Within DD-PBE0 on HSE06 geometries, V_O–V_Al in theta-Al2O3 (charge -2, spin 1/2, on the Al site with 4 O at a mean 1.77 Å and the O site with 3 Al at a mean 1.83 Å, about Cs symmetry, nucleus: Al with 5 O at 1.85 to 1.99 Å, with the most spin, mean of 2 alike) (remark: the isotropic part lacks core polarization) is found to have an a_iso(²⁷Al) of 312 MHz and a b(²⁷Al) = (A∥ − A_iso)/2 of 19.0 MHz.
Interstitial N in wurtzite AlN (P63mc) (charge 0, spin 1/2, about Cs symmetry, nucleus: Al with 4 N at 1.83 to 1.88 Å, 1.83 Å from the atom with the most spin) was studied in hybrid DFT (HSE06) (remark: the isotropic part lacks core polarization), where its a_iso(²⁷Al) equals -23.9 MHz and its b(²⁷Al) = (A∥ − A_iso)/2 equals 0.59 MHz.